Computed values

| compound | case | theory | remark | (+1/0) charge transition level above the a-La₂O₃ VBM [eV] |
|---|---|---|---|---|
| vacant O site near the boundary between non-crystalline La₂O₃ and non-crystalline HfO₂ | at a depth of 3.5 Å in amorphous La₂O₃ from interface 2, 4-fold coordinated by La | HISS | one site in one model; includes a wider rearrangement of the stack; not converged with the cell's size; the same calculation in HSE06 missed its lab check | 4.17 |